Simulation summary

According to vdW-DF-cx, Na replacing Li in LiCl2 (P-1, #2) (1 in 8) (remark: doubtful: it includes the strain energy of another functional's geometry) has a substitution energy of 0.18 eV.
According to DFT-PBEsol, the (001) surface of Rb2GeBr2I2 (I4/mmm) (9.1 Å film) has an electron affinity of 3.51 eV.
According to mBEEF, the (110) surface of Sc4AgZn (P4/mmm) (6.9 Å film) has a work function of 3.21 eV.
According to PBE0, Sn substituting for P (4-fold site) in Sr2Zn2P3 (P-1) (1 in 12) has a computed widest gap near the Fermi level of 0.465 eV and a computed gap between filled and empty levels of 0.000 eV.
At the EAM (force field) level, ZrAuCu4 (F-43m, #216) shows a volume of 13.8 Å³/atom.
At the DFT-HSE06 level, a (100) slab of CsKPdH4 (I-4m2, #119) (6.1 Å film) shows an ionization energy of 5.15 eV.
According to DFT (LDA), a neutral vacancy on the Ba sublattice in BaPt2P2 (I4/mmm, #139) (25-atom cell) has a density of states within about 0.4 eV of the Fermi level of 0.362 states/eV per atom.
At the DFT-HSE06 level, a (100) slab of Fe3Pt2Ni (C2/m, #12) (12.8 Å film) shows a density of states within about 0.2 eV of the Fermi level of 0.374 states/eV per atom, a spin polarisation near the Fermi level of -33.92 % and a largest spin moment on one atom of 3.485 μB.
At the DFT (LDA) level, the (11-20) surface of Hf2ZnN (R-3m) (8.0 Å film) shows a density of states within about 0.2 eV of the Fermi level of 0.592 states/eV per atom.
According to optPBE-vdW, the (100) surface of Cu2InAlTe4 (I-42m) (15.2 Å film) has an ionization energy of 4.61 eV.
At the DFT-HSE06 level, Mo2Sb3 (C2/m, #12) (remark: doubtful: the average over energy may be far from the value at the Fermi level itself, and can even change the other way) shows a density of states within about 0.4 eV of the Fermi level of 0.328 states/eV per atom.
At the rVV10 level, a sheet of DySBr (Pmmn) (1 layer) shows a largest spin moment on one atom of 4.842 μB.
At the r²SCAN+D4 level, the (11-20) surface of CsBiSTe (R3m) (10.9 Å film) shows an ionization energy of 4.11 eV.
According to DFT-HSE06, a (100) slab of NiIn3 (P42/mnm, #136) (10.1 Å film) has a work function of 4.07 eV.
At the DFT-PBEsol level, La2VPt3Si4 (P-4m2) shows a density of states within about 0.4 eV of the Fermi level of 0.569 states/eV per atom, a spin polarisation near the Fermi level of 16.93 % and a largest spin moment on one atom of 1.062 μB.
At the PET-OMAD-S (machine-learned potential) level, a neutral N interstitial in Mo2Ir3Rh3 (P-6m2) (24-atom cell, from the pure elements) shows a formation energy of 1.93 eV.
At the DFT-HSE06 level, a (100) slab of Mg2LaPd2 (I4/mmm, #139) (4.1 Å film) (remark: doubtful) shows a work function of 3.36 eV.
According to DFT-r2SCAN, neutral As on the Ga site (site 7 of 7) in Ga7P4As3 (Cm, #8) (42-atom cell, from the pure elements) has a formation energy of 2.71 eV.
According to DFT-HSE06, a (001) slab of Pd2Ge3 (Pnma, #62) (9.5 Å film) has a computed band gap of 0.00 eV.
At the rVV10 level, P replacing Te (site 2 of 2) in Ge8SSe5Te2 (Pm, #6) (1 in 4) shows a substitution energy of 0.90 eV.
According to HSE06+D3(BJ), a neutral Pt vacancy (site 2 of 2) in Zr2Pt3Se10 (P-3m1) (45-atom cell, from the pure elements) (remark: doubtful: it includes the strain energy of another functional's geometry) has a formation energy of 4.01 eV.
According to N12, the (010) surface of HfNbNiSi2 (C2/m) (7.6 Å film) (remark: doubtful: it includes the strain energy of another functional's geometry) has a surface energy of 2.86 J/m2.
At the DFT-HSE06 level, Ca2SnTe3 (P-3m1, #164) shows a volume of 32.7 Å³/atom.
At the HSEsol level, a (010) slab of LaAsS (Pnma, #62) (9.8 Å film) shows a computed band gap of 0.00 eV.